compound	symmetry	theory	volume per atom [Å³/atom]
Co1 Fe1 Ge1 Rh1	#216	DFT (r2SCAN)	12.8
K1 Pt4 Sb1 Te3	#12	DFT (r2SCAN)	28.9